Simulation summary

Within r²SCAN, the (11-20) face of aluminum gallium nitride AlGaN<sub>2</sub> (space group P3m1, trigonal) (4.7 Å film) is found to have an average distance from each atom to its closest neighbor of 1.842 angstrom, a film thickness t from the outermost nuclear positions of 3.268 angstrom and a shortest interatomic distance of 1.779 angstrom.
La<sub>4</sub>InGa<sub>2</sub> intermetallic (space group R-3m, rhombohedral) was studied in DFT-LDA, where its density of electronic states g(E) within roughly 0.2 eV on either side of the Fermi level equals 1.047 states/eV per atom.